Calculated properties

PBEsol gives tetragonal Sr2TiSnO6 [I4/m] (+1.6% uniaxial strain parallel to [001]) a mean transverse strain ε_trans of -0.473 %.